Simulation summary

r²SCAN predicts that the Y3ZnN(110) surface (No. 221) (terminated by half a plane of Y, with YZnN beneath) has an outer atoms move out from slab middle (Y) of -0.50 Å.